Simulation summary

compound & space group & method & remark & result \\
\hline
MnPdAsO₆ & C2/c & r2SCAN + spin-orbit coupling & - & m_L(Mn) with the spin axis along [1 0 −0.62] -0.016 μB; m_L(Pd) with the spin axis along [1 0 −0.62] 0.005 μB; orbital magnetic moment of manganese with spins along the b axis -0.015 μB; orbital magnetic moment of palladium with spins along the b axis 0.005 μB \\
La₄InSi₃ & Pmm2 & r²SCAN & - & La 5d PDOS per atom integrated over occupied states 2.2; DOS-weighted average of E − E_F over occupied La 5d states -1.72 eV; La 4f PDOS per atom integrated over occupied states 0.1; DOS-weighted average of E − E_F over occupied La 4f states -1.45 eV; In 5s PDOS per atom integrated over occupied states 1.1; DOS-weighted average of E − E_F over occupied In 5s states -5.53 eV \\
KNdTe₂ & R3̄m & r2SCAN+rVV10 & - & K 3p PDOS per atom integrated over occupied states 6.0; barycentre of the filled part of the K 3p band referenced to the valence band edge E_v -13.62 eV; Nd 5d PDOS per atom integrated over occupied states 1.9; Te 5s PDOS per atom integrated over occupied states 1.7; barycentre of the filled part of the Te 5s band referenced to the valence band edge E_v -9.96 eV; Te 5p PDOS per atom integrated over occupied states 4.8 \\
MgPuF5 & C2/c & r2SCAN+U & - & average QTAIM charge of Mg 1.80 e; average QTAIM charge of Pu 2.35 e; average QTAIM charge of F -0.83 e \\
Y3Cu2Ge4 & C2/m & r²SCAN & - & absorption cross section per unit volume of a small sphere in water from 400 to 700 nm 16 μm²/μm³; absorption cross section per unit volume of a small sphere in water from 700 to 1350 nm 5.5 μm²/μm³ \\
ThAsSe & P4/nmm & r²SCAN & - & DOS-weighted average of E − E_F over occupied As 4p states -3.39 eV; Se 4p PDOS per atom integrated over occupied states 4.5; DOS-weighted average of E − E_F over occupied Se 4p states -4.26 eV \\
ZnInGaTe₂S₂ & P1 & r2SCAN+rVV10 & - & valence-band separation E_v1 − E_v2 0.17 eV \\
Li₃MgNi₃O₈ & P1 & r2SCAN+U shifted to the HSE06 gap & - & computed offset of the absorption onset above the band gap 0.11 eV; direct-transition absorption onset at α = 10 × 10⁴ cm⁻¹ 3.13 eV; direct optical absorption coefficient α at λ = 589 nm 0.00 per μm; theoretical maximum power conversion efficiency of a 0.5 μm thick solar cell from direct absorption 16.7 % \\
CuTi(PO₄)₂ & P2₁/m & r2SCAN+U & - & O 2p PDOS per atom integrated over occupied states 5.0; barycentre of the filled part of the O 2p band referenced to the valence band edge E_v -3.00 eV \\
Hg₂VF₈ & C2/m & r2SCAN+U & - & shortest V–F bond length 1.78 Å; shortest Hg–F bond length 2.26 Å \\
Ba₂PdPH & P2₁/m & r2SCAN+rVV10 shifted to the HSE06 gap & - & computed offset of the absorption onset above the band gap 0.37 eV; direct-transition absorption onset at α = 10 × 10⁴ cm⁻¹ 1.79 eV; direct optical absorption coefficient α at λ = 589 nm 24 per μm; theoretical maximum power conversion efficiency of a 0.5 μm thick solar cell from direct absorption 18.2 % \\
Y₂IrGa & P2₁/m & r²SCAN & - & reflectance at 450 nm 46 %; reflectance at 550 nm 50 %; reflectance at 633 nm 54 %; reflectance at 650 nm 54 % \\
MgTiPt₄Zn₂ & P4/mmm & r²SCAN & elastically unstable & 11 component of the elastic stiffness tensor in Voigt notation 300 GPa; 12 component of the elastic stiffness tensor in Voigt notation 100 GPa; 13 component of the elastic stiffness tensor in Voigt notation 129 GPa; 33 component of the elastic stiffness tensor in Voigt notation 327 GPa; 44 component of the elastic stiffness tensor in Voigt notation 82.0 GPa; 66 component of the elastic stiffness tensor in Voigt notation -9.8 GPa \\
LiAgPdF₅ & C2/c & r²SCAN & - & Ag 4d PDOS per atom integrated over occupied states 9.9; barycentre of the filled part of the Ag 4d band referenced to the valence band edge E_v -1.05 eV; Pd 4d PDOS per atom integrated over occupied states 7.9; barycentre of the filled part of the Pd 4d band referenced to the valence band edge E_v -3.22 eV; F 2p PDOS per atom integrated over occupied states 5.6; barycentre of the filled part of the F 2p band referenced to the valence band edge E_v -4.38 eV \\
Sc₂MgMn & P4/mmm & r²SCAN & - & shear modulus G 32.6 GPa; Young's modulus 82.0 GPa; Poisson ratio (ν) 0.26; crystal density 3.28 g/cc; incompressibility K 56.4 GPa; elastic anisotropy (universal index) 1.8 \\
Cu₇GaAl₄ & P1̄ & r²SCAN & - & shear modulus G 69.5 GPa; Young's modulus 178 GPa; Poisson ratio (ν) 0.28; crystal density 6.78 g/cc; incompressibility K 138 GPa; elastic anisotropy (universal index) 0.34 \\
KPb₂Cl₆ & P4₂/mnm & r2SCAN+rVV10 & - & DOS-weighted average of E − E_F over occupied Cl 3p states -1.96 eV \\
Y₂PtSi & P2₁/m & r²SCAN & - & shortest Pt–Si bond length 2.67 Å; shortest Y–Pt bond length 2.92 Å \\
Li2La3AmSb2O12 & P1 & r2SCAN shifted to the HSE06 gap & - & direct-transition absorption onset at α = 1 × 10⁴ cm⁻¹ 3.54 eV; computed offset of the absorption onset above the band gap 0.10 eV; direct-transition absorption onset at α = 10 × 10⁴ cm⁻¹ 7.85 eV; direct optical absorption coefficient α at λ = 589 nm 0.00 per μm; theoretical maximum power conversion efficiency of a 0.5 μm thick solar cell from direct absorption 0.7 % \\
Zn3(AsO4)2·4H2O & P-1 & r²SCAN & - & average Bader volume per Zn atom 10.0 Å³; average Bader volume per H atom 1.7 Å³; average Bader volume per As atom 7.5 Å³; average Bader volume per O atom 15.4 Å³ \\
MgHfPd₂Cu₂Al₂ & P4̄m2 & r²SCAN & - & computed energy band gap 0.00 eV \\
Ca₃MoN₃ & P6₃/m & r²SCAN & - & heat of formation -1.00 eV atom⁻¹ \\
YRhSb₂ & P4/nmm & r²SCAN & - & average QTAIM charge of Y 1.70 e; average QTAIM charge of Rh -0.75 e; average QTAIM charge of Sb -0.47 e \\
MgRh₄B₄ & P4₂/nmc & r²SCAN & - & Rh 4d PDOS per atom integrated over occupied states 8.2; DOS-weighted average of E − E_F over occupied Rh 4d states -3.74 eV; B 2p PDOS per atom integrated over occupied states 2.5; DOS-weighted average of E − E_F over occupied B 2p states -5.06 eV \\
NiPdGe₂ & Pmn2₁ & r²SCAN & - & average QTAIM charge of Ni -0.07 e; average QTAIM charge of Pd -0.45 e; average QTAIM charge of Ge 0.26 e \\
CdBeS₂ & P4̄m2 & r²SCAN & - & Cd 4d PDOS per atom integrated over occupied states 10; barycentre of the filled part of the Cd 4d band referenced to the valence band edge E_v -7.89 eV; S 3p PDOS per atom integrated over occupied states 4.9; barycentre of the filled part of the S 3p band referenced to the valence band edge E_v -2.60 eV \\
Mg₈RuZn₂ & C2/m & r²SCAN & - & unscreened plasma frequency 4.50 eV; RMS Fermi velocity 5.79 ×10⁵ m/s; resistivity–mean free path product (ρλ) 15.0 ×10⁻¹⁶ Ω m²; lowest plasma frequency ω_p 3.60 eV; plasma frequency along the direction where it is highest 4.91 eV; ρλ product along the best axis 13.0 ×10⁻¹⁶ Ω m² \\
NiMnVS₄ & Imma & r²SCAN & - & heat of formation -0.93 eV atom⁻¹ \\
Ca₂SnBr₆ & R3̄m & r2SCAN+rVV10 shifted to the HSE06 gap & - & direct-transition absorption onset at α = 1 × 10⁴ cm⁻¹ 3.30 eV; computed offset of the absorption onset above the band gap 0.26 eV; direct-transition absorption onset at α = 10 × 10⁴ cm⁻¹ 4.22 eV; direct optical absorption coefficient α at λ = 589 nm 0.00 per μm; theoretical maximum power conversion efficiency of a 0.5 μm thick solar cell from direct absorption 1.9 % \\
SrLaIr₂Ga₂ & P3̄m1 & r²SCAN & - & 11 component of the elastic stiffness tensor in Voigt notation 138 GPa; 12 component of the elastic stiffness tensor in Voigt notation 123 GPa; 13 component of the elastic stiffness tensor in Voigt notation 56.1 GPa; 33 component of the elastic stiffness tensor in Voigt notation 82.0 GPa; 44 component of the elastic stiffness tensor in Voigt notation 22.2 GPa; 14 component of the elastic stiffness tensor in Voigt notation -5.7 GPa \\
C4H10N10O8P2Zn3 & C2/c & r2SCAN+rVV10 & - & heat of formation -0.88 eV atom⁻¹ \\
Cu2GeTe3 & Cc & r2SCAN+rVV10 & - & DOS at E_F with SOC 0.08 per eV per atom \\